DFT results

Ca₃MoO₆ [R3̄]; r2SCAN meta-GGA; one-dimensional r.m.s. amplitude of vibration of calcium atoms at 298 K 0.079 Å; one-dimensional r.m.s. amplitude of vibration of molybdenum atoms at 298 K 0.065 Å; one-dimensional r.m.s. amplitude of vibration of oxygen atoms at 298 K 0.084 Å
BaCo₃O₁₄P₄ [P2₁/c]; r2SCAN+U; one-dimensional r.m.s. amplitude of vibration of barium atoms at 298 K 0.094 Å; one-dimensional r.m.s. amplitude of vibration of cobalt atoms at 298 K 0.081 Å; one-dimensional r.m.s. amplitude of vibration of phosphorus atoms at 298 K 0.071 Å; one-dimensional r.m.s. amplitude of vibration of oxygen atoms at 298 K 0.091 Å
MgScSe₄Y [Imma]; r2SCAN+rVV10; one-dimensional r.m.s. amplitude of vibration of yttrium atoms at 298 K 0.106 Å; one-dimensional r.m.s. amplitude of vibration of magnesium atoms at 298 K 0.110 Å; one-dimensional r.m.s. amplitude of vibration of scandium atoms at 298 K 0.103 Å; one-dimensional r.m.s. amplitude of vibration of selenium atoms at 298 K 0.102 Å
Mn₃O₁₄P₄Sr [P2₁/c]; r2SCAN+U; one-dimensional r.m.s. amplitude of vibration of strontium atoms at 298 K 0.094 Å; one-dimensional r.m.s. amplitude of vibration of manganese atoms at 298 K 0.084 Å; one-dimensional r.m.s. amplitude of vibration of phosphorus atoms at 298 K 0.072 Å; one-dimensional r.m.s. amplitude of vibration of oxygen atoms at 298 K 0.095 Å